Calculated properties

When NiPtBr6 (R-3) is calculated with r2SCANh (remark: not the ground state), the volume is 24.9 Å3/atom.